Calculated properties

a free-standing (001) film of 6 cation layers cut from antipolar orthorhombic (Pbca) Hf0.5Zr0.5O2, indexed on a 10.0 × 5.2 × 5.1 Å cell, Hf and Zr in alternate planes, bare, doped with 1 Sr for Hf and 1 O vacancy per 53 Å² cell, dopants in the outermost cation layer | one-shot HSE06 on r²SCAN+rVV10 orbitals and geometries (remark: the same calculation in r2SCAN+rVV10 missed its lab check; the doped film is only metastable with the dopants in the middle; includes a rearrangement of a face with the dopants in the middle) | segregation energy relative to the film midplane, with E_seg < 0 meaning segregation is favourable: -1.940 eV per Sr
isolated (0001)-oriented La2O3 film with 6 cation layers, taken from the hexagonal P-3m1 structure, (hkl) relative to a 3.9 Å × 3.9 Å × 6.1 Å cell, 2 × 2 in-plane supercell, adsorbate-free, 2 Sr on La sites with 1 V_O per 53 Å² cell, dopants one cation layer below the surface | r²SCAN+rVV10 (remark: this method missed its lab check) | segregation energy relative to the film midplane, with E_seg < 0 meaning segregation is favourable: -0.008 eV per Sr
a free-standing (001) film of 6 cation layers cut from monoclinic (P21/c) ZrO2, 2×1 cell, bare, doped with 1 Sr for Zr and 1 O vacancy per 54 Å² cell, dopants in the outermost cation layer | one-shot HSE06 on r²SCAN+rVV10 orbitals and geometries (remark: the same calculation in r2SCAN+rVV10 missed its lab check; the doped film is only metastable with the dopants in the middle) | segregation energy relative to the film midplane, with E_seg < 0 meaning segregation is favourable: -2.055 eV per Sr